Be3Tl on amorphous ZrO2; r²SCAN with HSE06 band edges (remark: a learned potential made the glass; doubtful); barrier height ΦBp 4.267 eV
beryllium replacing gallium at the HfN(111)-on-GaN(0001) interface, 2.85×10¹⁴/cm²; DFT-r2SCAN (remark: another sort of site lies lower; a lone dopant may differ; an idealized interface; this method failed its lab check on Si and Ge); change in n-type Schottky barrier height (doped − undoped) 0.89 eV
TiAl2 on AlN(0001); r²SCAN with HSE06 band edges (remark: this method failed its lab check); barrier height ΦBn 2.74 eV; barrier height ΦBp 2.87 eV
Pnma CuSbS2(001) on P42/nmc ZrO2(101); r²SCAN+rVV10; work of separation per unit area 0.75 J m-2; shortest interfacial contact distance 2.02 Å; interface dipole potential step ΔV 1.07 eV
tetragonal CuAl2(110)/orthorhombic ScAlN2(010) [wurtzite (10-10)]; r²SCAN+rVV10 with HSE06 band edges (remark: this method failed a lab check: a barrier's change between two metals on one substrate); barrier height ΦBn 1.46 eV; barrier height ΦBp 2.75 eV
AlGaN (Al fraction 0.3125)–In0.1875Al0.6875Ga0.125N heterointerface, (0001) orientation, at the in-plane lattice constant of ZnO; HSE06 with spin–orbit coupling; conduction band lineup (In0.1875Al0.6875Ga0.125N measured from Al0.3125Ga0.6875N) -0.029 eV; calculated band gap of Al0.3125Ga0.6875N 3.553 eV; calculated band gap of In0.1875Al0.6875Ga0.125N 3.688 eV
F-43m SiGe(110) on P-4m2 Ga2AsP(112) [zincblende (110)], fit 2; r²SCAN+rVV10; work of separation per unit interface area 2.46 J m-2; shortest interfacial contact distance 2.29 Å; interfacial dipole shift 0.25 eV
CoSn2 on AlGaN2(000-1); DFT-r2SCAN; interfacial energy per unit area (γ_int) 1.76 J m-2
P42/mnm Ti2N(110) on P-421m BaS3(100); r²SCAN+rVV10 (remark: this method failed a lab check: work of separation); work of separation per unit area 5.12 J m-2
B2 PrMg(100)/cubic TiNiSn(100); r²SCAN+rVV10 (remark: this method failed a lab check: work of separation); work of separation per unit area 2.49 J m-2
GaAsSb (Sb fraction 0.625)–Al0.1875Ga0.8125As0.8125Sb0.1875 heterointerface, (001) orientation, at the in-plane lattice constant of InP; HSE06 with spin–orbit coupling; conduction band lineup (Al0.1875Ga0.8125As0.8125Sb0.1875 measured from GaAs0.375Sb0.625) -0.128 eV; valence band lineup (GaAs0.375Sb0.625 measured from Al0.1875Ga0.8125As0.8125Sb0.1875) 0.344 eV; calculated band gap of GaAs0.375Sb0.625 0.648 eV; calculated band gap of Al0.1875Ga0.8125As0.8125Sb0.1875 0.864 eV
cubic YH2(111)/tetragonal Hf3Te2(001); r²SCAN+rVV10; work of separation per unit area 0.64 J m-2; shortest interfacial contact distance 2.76 Å; ΔΦ (YH2 relative to Hf3Te2) -1.17 eV